Simulation summary

Cu₂ZnBr₂I₂ [P1] / GGA-PBEsol / E_f: -0.55 eV atom⁻¹
BaAg₄Sb₂ [R3̄m] / GGA-PBEsol / E_f: -0.34 eV atom⁻¹
In₂SnGeS₄ [P2/m] / HSE06 (remark: doubtful: it includes the strain energy of another functional's geometry) / E_f: -0.28 eV atom⁻¹
Ba2ZnAl [Imm2] / N12 / E_f: -0.06 eV atom⁻¹
scandium bismuthide [Pm3̄m] / HSE06 (remark: doubtful: it includes the strain energy of another functional's geometry) / E_f: -0.48 eV atom⁻¹
CsRbNaYCl₆ [F4̄3m] / r²SCAN / E_f: -2.44 eV atom⁻¹
SbGaSeTe₂ [R3m] / rev-vdW-DF2 / E_f: -0.20 eV atom⁻¹
TaWSi₂C₄ [P3m1] / WC (remark: doubtful: it includes the strain energy of another functional's geometry) / E_f: 0.11 eV atom⁻¹